Calculated properties

cubic In₃CoBa [Pm3̄m, cubic] was studied in HSE06 hybrid DFT (remark: doubtful), where its DOS within ~0.2 eV of EF equals 0.479 states/eV per atom.
Within DFT (PBEsol), tetragonal In₃AuTi₄ [P4/mmm, tetragonal] is found to have a DOS within ~0.2 eV of EF of 0.874 states/eV per atom.
Within r²SCAN+SOC, tetragonal CsF₂ [I4/mmm, tetragonal] (sheared by +3.6% between the [110] and [001] axes) is found to have a DOS within ~0.2 eV of EF of 0.562 states/eV per atom, a mean Fermi velocity ⟨vF⟩ of 4.145 10⁵ m/s, an E(ε) − E(0) of 0.812 meV atom⁻¹ and a shear component of the stress tensor of 0.344 GPa.
hexagonal MgSi₅ [P6̄m2, hexagonal] was studied in HSE06 hybrid DFT, where its DOS within ~0.2 eV of EF equals 0.374 states/eV per atom.
Within rSCAN, cubic AlHfSr₂O₆ [Fm3̄m, cubic] is found to have a DOS within ~0.2 eV of EF of 0.454 states/eV per atom.
Within DFT-LDA, hexagonal HfLuN [P6̄m2, hexagonal] (using the ScHfN cell parameters) is found to have a DOS within ~0.2 eV of EF of 0.355 states/eV per atom.
tetragonal PtBaGe₃ [I4mm, tetragonal] was studied in r2SCAN meta-GGA, where its DOS within ~0.2 eV of EF equals 0.332 states/eV per atom.
FeOsRhGe [F-43m] was studied in HISS, where its DOS within ~0.2 eV of EF equals 0.225 states/eV per atom, its DOS spin polarization near EF equals 41.44 % and its largest single-site spin moment (m_max) equals 3.629 μB.